{"formula": "YbAuSi", "sg": "#44", "xc": "r2SCAN", "magnetization M [μB/atom]": 0.00}
{"formula": "SrBr2", "sg": "#164", "xc": "r2SCAN", "magnetization M [μB/atom]": 0.00}
{"formula": "NaAlTe2", "sg": "I-42d", "xc": "r2SCAN+rVV10", "magnetization M [μB/atom]": 0.00}
{"formula": "Li2CuBr2Cl", "sg": "#36", "xc": "r2SCAN+rVV10", "magnetization M [μB/atom]": 0.00}
{"formula": "BaSnP", "sg": "#129", "xc": "r2SCAN", "magnetization M [μB/atom]": 0.00}
{"formula": "CaAl2Se4", "sg": "#97", "xc": "r2SCAN", "magnetization M [μB/atom]": 0.00}
{"formula": "Ba4Ti3SnO12", "sg": "#8", "xc": "r2SCAN+rVV10", "magnetization M [μB/atom]": 0.00}
{"formula": "WO3", "sg": "Amm2", "xc": "r2SCAN", "magnetization M [μB/atom]": 0.00}
{"formula": "Cu2NbOCl4", "sg": "C2/m", "xc": "r2SCAN+D4", "magnetization M [μB/atom]": 0.00}
{"formula": "ThAu2Al2", "sg": "#139", "xc": "r2SCAN", "magnetization M [μB/atom]": 0.00}
{"formula": "InCrO3", "sg": "#62", "xc": "r2SCAN+U", "magnetization M [μB/atom]": 0.00}
{"formula": "TlTaBr5Cl3", "sg": "P1", "xc": "r2SCAN+rVV10", "magnetization M [μB/atom]": 0.00}
{"formula": "ZnGa2Se4", "sg": "#112", "xc": "r2SCAN", "magnetization M [μB/atom]": 0.00}
{"formula": "LuGaI", "sg": "#164", "xc": "r2SCAN+rVV10", "magnetization M [μB/atom]": 0.00}
{"formula": "Zn2Mo3O8", "sg": "#186", "xc": "r2SCANh", "magnetization M [μB/atom]": 0.00}
{"formula": "Ca3PN", "sg": "R-3c", "xc": "r2SCAN+rVV10", "magnetization M [μB/atom]": 0.00}
{"formula": "BiNbO4", "sg": "#13", "xc": "HSE06", "magnetization M [μB/atom]": 0.00}
{"formula": "HfBeZn", "sg": "#194", "xc": "r2SCAN", "magnetization M [μB/atom]": 0.00}
{"formula": "NaSrBiF6", "sg": "#143", "xc": "HSE06", "magnetization M [μB/atom]": 0.00}
{"formula": "bronze-phase TiO2", "xc": "r2SCAN", "magnetization M [μB/atom]": 0.00}
{"formula": "BaTiSi3O9", "sg": "#173", "xc": "r2SCAN", "magnetization M [μB/atom]": 0.00}
{"formula": "Sb2SiO5", "sg": "#36", "xc": "r2SCAN", "magnetization M [μB/atom]": 0.00}
{"formula": "SrMgZnTe", "sg": "#216", "xc": "r2SCAN+rVV10", "remark": "the magnetic order is undecided", "magnetization M [μB/atom]": 0.13}
{"formula": "Ba2ZrTiO6", "sg": "P4mm", "xc": "HSE06", "magnetization M [μB/atom]": 0.00}